compound; case; method; remark; ΔΔE_ads vs. clean surface (positive = weaker binding) [eV]
PF3 adsorbed on Ru(0001) precovered with 7.5 O per nm²; 1.59 nm² cell; optB88-vdW//rev-vdW-DF2; "the same calculation in rev-vdW-DF2 missed its lab check on clean surfaces; the clean surface's cell may differ in width"; 0.18
adsorbed MoOI2 on Mo(110) with preadsorbed Si at 14.3 atoms/nm²; surface cell area 1.12 nm²; RPBE//rev-vdW-DF2; "the same calculation in rev-vdW-DF2 missed its lab check on clean surfaces; the surface itself rearranges; an adsorbed state may be short-lived"; 2.42